Calculated properties

Formula; Symmetry; System; Functional; Result
LaAuGa2Al4; P4/mmm; Hg substituting for Ga, 1 in 8; r2SCAN; "a-axis lattice constant 4.362 angstrom; c-axis lattice parameter 8.225 angstrom; avg. dopant–NN distance (5 neighbors) 2.614 angstrom; per-atom volume change ΔV/V_0 0.860 %"
Cd₄S₃Se; No. 31; Cd-site Ga (GaCd) (site 1 of 3), 1 in every 16 substituted; r2SCAN; "a-axis lattice constant 8.398 angstrom; unit-cell edge length b 7.257 angstrom; c-axis lattice parameter 6.864 angstrom; avg. dopant–NN distance (4 neighbors) 2.378 angstrom; per-atom volume change ΔV/V_0 -0.288 %"
Bi₃Se₄; No. 166; Se-site P (PSe) (6-fold site), 1 in every 16 substituted; r2SCAN+D3(BJ); "a-axis lattice constant 4.265 angstrom; c-axis lattice parameter 38.43 angstrom; avg. dopant–NN distance (6 neighbors) 2.963 angstrom; per-atom volume change ΔV/V_0 -1.127 %"
GaAl5P4As2; Cm; C substituting for P (site 1 of 4), 12.5% C; r2SCAN; "a-axis lattice constant 14.41 angstrom; unit-cell edge length b 3.810 angstrom; c-axis lattice parameter 9.215 angstrom; avg. dopant–NN distance (4 neighbors) 2.006 angstrom; per-atom volume change ΔV/V_0 -4.337 %"
TiNi₂Cu; No. 59; Ti-site Zr (ZrTi), 1 in every 8 substituted; r2SCAN; "a-axis lattice constant 4.214 angstrom; unit-cell edge length b 5.160 angstrom; c-axis lattice parameter 4.410 angstrom; avg. dopant–NN distance (12 neighbors) 2.632 angstrom; per-atom volume change ΔV/V_0 1.619 %"
WRh₃; No. 194; W-site Pb (PbW), 1 in every 6 substituted; r2SCAN; "a-axis lattice constant 5.486 angstrom; c-axis lattice parameter 4.391 angstrom; avg. dopant–NN distance (12 neighbors) 2.790 angstrom; per-atom volume change ΔV/V_0 1.889 %"
RbKNaSb; No. 164; -; r2SCAN; "a-axis lattice constant 5.669 angstrom; c-axis lattice parameter 11.36 angstrom; crystal density 2.830 g/cm³; ⟨d_NN⟩ 3.486 angstrom; shortest interatomic distance 3.273 angstrom"
H₂MnP₂O₇; No. 15; P-site As (AsP), 1 in every 8 substituted; r2SCAN; "a-axis lattice constant 7.135 angstrom; unit-cell edge length b 7.905 angstrom; c-axis lattice parameter 9.445 angstrom; avg. dopant–NN distance (4 neighbors) 1.694 angstrom; per-atom volume change ΔV/V_0 1.398 %"
monazite-type bismuth phosphate; -; P-site Si (SiP), 1 in every 4 substituted; r2SCAN; "a-axis lattice constant 6.525 angstrom; unit-cell edge length b 7.006 angstrom; c-axis lattice parameter 8.128 angstrom; avg. dopant–NN distance (4 neighbors) 1.634 angstrom; per-atom volume change ΔV/V_0 0.589 %"
K₂BC₃N₃; No. 43; N-site As (AsN) (4-fold site), 1 in every 12 substituted; HSE06; "a-axis lattice constant 10.97 angstrom; unit-cell edge length b 13.87 angstrom; c-axis lattice parameter 9.094 angstrom; average distance from the dopant atom to the nearest neighboring atom 1.691 angstrom; per-atom volume change ΔV/V_0 4.943 %"
Ti₅Cr₃N₈; No. 99; -; PBEsol; "a-axis lattice constant 2.947 angstrom; c-axis lattice parameter 16.58 angstrom"
V₅B₆; No. 65; vanadium-site Fe (Fe_V) (site 2 of 3), 1 in every 20 substituted; r2SCAN; "a-axis lattice constant 2.963 angstrom; unit-cell edge length b 21.12 angstrom; c-axis lattice parameter 3.027 angstrom; avg. dopant–NN distance (7 neighbors) 2.219 angstrom; per-atom volume change ΔV/V_0 -0.257 %"